{"formula": "Li7GaSi", "sg": "P3m1", "xc": "derived from the RPA on formation and cohesion (on PBEsol's orbitals)", "E_form(RPA) normalised by the number of Li atoms [eV]": -0.27}
{"formula": "tetragonal Al1 Cu4 Li2 Si1", "sg": "P4/mmm", "xc": "derived from the RPA on formation and cohesion (on PBEsol's orbitals)", "E_form(RPA) normalised by the number of Li atoms [eV]": -0.81}
{"formula": "cubic Cu2 Ga1 Li1", "sg": "Fm-3m", "xc": "derived from the RPA on formation and cohesion (on PBEsol's orbitals)", "E_form(RPA) normalised by the number of Li atoms [eV]": -0.86}